Formula	Case	Functional	Remark	Result
slab model of the orthorhombic Pca21 Hf0.5Zr0.5O2 (101) surface (free-standing, 8 cation layers)	polar axis c, Hf and Zr in alternate planes, at +3% biaxial strain, with 1 × (OH⁻ added on the positive face and H⁺ added on the negative face) per 39 Å² cell	r²SCAN+rVV10	not checked against measurements	cation layer 1–2 spacing change vs. bulk (layer 1 at the positive polar face) -25.1 %; cation layer 2–3 spacing change vs. bulk (layer 1 at the positive polar face) 10.8 %; cation layer 3–4 spacing change vs. bulk (layer 1 at the positive polar face) -3.4 %; cation layer 4–5 spacing change vs. bulk (layer 1 at the positive polar face) 2.1 %; cation layer 5–6 spacing change vs. bulk (layer 1 at the positive polar face) -2.5 %; cation layer 6–7 spacing change vs. bulk (layer 1 at the positive polar face) 6.1 %
a free-standing (-111) film of 5 cation layers cut from monoclinic (P21/c) ZrO2	2×1 cell, bare	r²SCAN+rVV10	this method missed its lab check	cation layer 1–2 spacing change vs. bulk (layer 1 at surface, avg. of both sides) 0.5 %; cation layer 2–3 spacing change vs. bulk (layer 1 at surface, avg. of both sides) 0.2 %
unsupported (111) nanosheet comprising 5 cationic layers of m-HfO2 (P21/c)	surface peroxide formed by adding 1 O to each face of the 49 Å² cell	r²SCAN+rVV10	not checked against measurements	cation layer 1–2 spacing change vs. bulk (layer 1 at surface, avg. of both sides) -0.2 %; cation layer 2–3 spacing change vs. bulk (layer 1 at surface, avg. of both sides) 0.3 %